r²SCAN gives Ca3GeS8Sr3 (R-3m) a hole mass (harmonic mean over directions) of 0.616 m_e.
HSE06 predicts that HgS2Zn (Pmn21) ((001)-plane biaxial strain: +0.75%) has a longest distance from Zn to its first shell of neighbours of 2.428 Å.
HSE06 predicts that HfSbTi (I4mm) (in the TiNbSb lattice) has a calculated band gap of 0.00 eV.
HSE06 predicts that Cd2MgS2Te (I-4m2) has a formation energy of -0.94 eV per atom.